Q: What does r2SCAN with spin-orbit coupling give for TaTcOsGe (F-43m)?
A: The E_inv (r2SCAN, negative for inverted bands) is -0.05 eV.

Task: estimate the r2SCAN+rVV10 result for ScAlNb2Te6 (P-3m1).
Answer: total magnetic moment per atom 0.00 μB per atom

Q: What does r²SCAN give for Mn2TeO6 (Pbcn)?
A: The calculated energy gap is 0.00 eV.

Q: What does r2SCAN+rVV10 give for the hexagonal tricopper phosphide (0001) surface?
A: The surface energy γ is 1.17 J/m^2.

Task: estimate the r2SCAN+rVV10 result for ZrErSbO₅ (P2/c, No. 13).
Answer: mass per unit volume 6.95 g cm⁻³ and energy above the lowest-energy combination of other phases 29 meV per atom

Q: What does r2SCAN+U give for the dinickel orthosilicate spinel (100) surface?
A: The surface energy γ is 1.62 J/m^2.

Task: estimate the r²SCAN result for Sr4O3 (C2/m).
Answer: mass per unit volume 4.31 g cm⁻³, energy above the lowest-energy combination of other phases 41 meV per atom, energy of cohesion 4.75 eV atom⁻¹ and total DOS at the Fermi energy 0.07 per eV per atom

Q: What does r²SCAN give for Sr₄S₃ (I4̄3m, No. 217)?
A: The cell volume per atom is 31.6 A^3/atom.

Q: What does r²SCAN give for Cr₂SrLi₂Se₅ (P1, No. 1)?
A: The formation energy is -1.33 eV atom⁻¹.

Task: estimate the r2SCAN+rVV10 result for MgMoF8 (P-1).
Answer: mass per unit volume 3.65 g cm⁻³ and energy of cohesion 4.52 eV atom⁻¹

Task: estimate the r²SCAN result for MoMg₃N₄ (C2, No. 5).
Answer: cell volume per atom 10.3 A^3/atom

Experimentally, LiAlH4 (P21/c) has a formation enthalpy of -116.3 kJ/mol (298.15 K).
Q: What does r²SCAN give for lithium alanate (Pnc2, No. 30)?
A: The formation energy is -0.22 eV atom⁻¹.